Calculated properties

GaNiZr (space group P-62m) by r2SCAN+rVV10 → formation energy -0.7 eV/atom
rock-salt MgSe (space group Fm-3m) by r2SCAN+rVV10 → formation energy -1.5 eV/atom; vs lab value: formation enthalpy -272 kJ/mol, or -1.41 eV/atom (NaCl type (B1), 298 K)
V3TaC (space group C2/m) by r2SCAN → formation energy -0.3 eV/atom
TaCe6O12 (space group R-3) by r2SCAN → formation energy -3.7 eV/atom
V5Si4 (space group Pnma) by r2SCAN → formation energy -0.5 eV/atom
In3AgP2Se2 (space group P-4m2) by r2SCAN+rVV10 → formation energy -0.4 eV/atom
Hg5La (space group P-62m) by r2SCAN → formation energy -0.4 eV/atom
Cu6HfSi2 (space group P4/mmm) by r2SCAN → formation energy -0.2 eV/atom